DFT results

With r2SCAN+D3(BJ), we obtain for phosphorus at the arsenic position in In₃AlN₃As (Pm) (site fraction 1/4) (remark: doubtful: the cells may differ in a second way, such as a distortion that only some of them made, so their differences needn't come from the stated change) a density of states N(E) averaged over approximately EF ± 0.4 eV of 0.052 states/eV per atom.

Calculations on molybdenum at the hafnium position (site 2 of 2) in Hf₂Zr₂WC₅ (R3m) (site fraction 1/6) with mBEEF (remark: doubtful: the cells may differ in a second way, such as a distortion that only some of them made, so their differences needn't come from the stated change) yield a density of states N(E) averaged over approximately EF ± 0.4 eV of 0.244 states/eV per atom.

With optB86b-vdW, we obtain for Y2PoTe (P4/mmm) a density of states N(E) averaged over approximately EF ± 0.4 eV of 0.598 states/eV per atom.

Calculations on a neutral vacant copper site in MgTiCu₄In₂ (P4/mmm) (supercell of 32 atoms) with HSE12s yield a density of states N(E) averaged over approximately EF ± 0.4 eV of 0.306 states/eV per atom.

With rVV10, we obtain for Si substituting for As in Sb2AsS2 (C2/m) (1 in 6) a density of states N(E) averaged over approximately EF ± 0.4 eV of 0.251 states/eV per atom.

With GAM, we obtain for Ti₄Pd₄Au₃ (I4/mmm) a density of states N(E) averaged over approximately EF ± 0.4 eV of 0.876 states/eV per atom.

With MS-PBEl, we obtain for Sb substituting for Sn (7-fold site) in Pd2NiSn4 (R-3m) (1 in 16) a density of states N(E) averaged over approximately EF ± 0.4 eV of 0.381 states/eV per atom.

With r2SCAN meta-GGA, we obtain for platinum at the gold position (site 2 of 2) in MoPd₁₂Au₃ (P4/mmm) (site fraction 1/6) a density of states N(E) averaged over approximately EF ± 0.4 eV of 1.091 states/eV per atom.

With r2SCAN meta-GGA, we obtain for Gd₄PdGa₁₂ (Im3̄m) a density of states N(E) averaged over approximately EF ± 0.4 eV of 0.242 states/eV per atom and a largest local magnetic moment (spin contribution) of 6.801 μB.

Calculations on Ni₂As (Fm3̄m) with mBEEF yield a density of states N(E) averaged over approximately EF ± 0.4 eV of 0.802 states/eV per atom.

Calculations on niobium at the hafnium position in Hf₂MnCo₃ (P6₃/mmc) (site fraction 1/12) with r2SCAN meta-GGA (remark: not the ground state) yield a density of states N(E) averaged over approximately EF ± 0.4 eV of 0.936 states/eV per atom, a spin polarisation of the electronic states near the Fermi level of -23.38 %, a net spin magnetization integrated over the cell of 30.43 μB and a largest local magnetic moment (spin contribution) of 2.930 μB.

With r2SCAN+D3(BJ), we obtain for a neutral S vacancy (next to 1 Hf and 2 V) in a sheet of Hf2VS4Te2 (27-atom cell) a density of states N(E) averaged over approximately EF ± 0.4 eV of 0.221 states/eV per atom, a spin polarisation of the electronic states near the Fermi level of 61.49 %, a net spin magnetization integrated over the cell of 6.377 μB and a largest local magnetic moment (spin contribution) of 1.951 μB.

With r2SCAN+rVV10, we obtain for gold at the palladium position (next to 12 Pd) in CaPd₇ (Fm3̄m) (site fraction 1/28) a density of states N(E) averaged over approximately EF ± 0.4 eV of 1.068 states/eV per atom.

Calculations on copper at the nickel position in Zr₃Ni (Cmcm) (site fraction 1/6) with r2SCAN+rVV10 yield a density of states N(E) averaged over approximately EF ± 0.4 eV of 1.035 states/eV per atom.

With DFT (PBEsol), we obtain for zinc at the nickel position in NiCuGa₄ (Fmmm) (site fraction 1/4) a density of states N(E) averaged over approximately EF ± 0.4 eV of 0.397 states/eV per atom.

Calculations on niobium at the platinum position in fluorite-type PtSn₂ (site fraction 1/8) with HSE06 hybrid DFT yield a density of states N(E) averaged over approximately EF ± 0.4 eV of 0.362 states/eV per atom.

Calculations on the neutral phosphorus self-interstitial in Y₈ZnP₃Te₄ (R3̄m) (supercell of 32 atoms) with r2SCAN meta-GGA yield a density of states N(E) averaged over approximately EF ± 0.4 eV of 0.395 states/eV per atom.

With GAM, we obtain for a neutral vacant iron site in UFeSi (Pnma) (supercell of 24 atoms) (remark: doubtful) a density of states N(E) averaged over approximately EF ± 0.4 eV of 1.399 states/eV per atom, a spin polarisation of the electronic states near the Fermi level of 40.75 %, a net spin magnetization integrated over the cell of 8.982 μB and a largest local magnetic moment (spin contribution) of 2.098 μB.

Calculations on NiAu₂Zn (P4/mmm) with HSE06 hybrid DFT (remark: doubtful) yield a density of states N(E) averaged over approximately EF ± 0.4 eV of 0.230 states/eV per atom.

With r2SCAN+D4, we obtain for a neutral vacant aluminum site (next to 2 Ag and 10 Cu) in Ag₂Cu₇Al₃ (Imm2) (supercell of 36 atoms) a density of states N(E) averaged over approximately EF ± 0.4 eV of 0.286 states/eV per atom.

With HSE06 hybrid DFT, we obtain for H substituting for O in cubic ReO3 (Pm-3m) (1 in 24) a density of states N(E) averaged over approximately EF ± 0.4 eV of 0.193 states/eV per atom.

Calculations on Ru₂Ir₂Co₅Pt (C2/m) with TM yield a density of states N(E) averaged over approximately EF ± 0.4 eV of 1.283 states/eV per atom, a spin polarisation of the electronic states near the Fermi level of -18.26 % and a largest local magnetic moment (spin contribution) of 1.703 μB.

Calculations on tantalum at the hafnium position in HfNbZn₂ (P4/mmm) (site fraction 1/8) with optB88-vdW yield a density of states N(E) averaged over approximately EF ± 0.4 eV of 0.637 states/eV per atom.

With vdW-DF2, we obtain for Ta₃Ir₄Al (P4/mmm) a density of states N(E) averaged over approximately EF ± 0.4 eV of 0.627 states/eV per atom.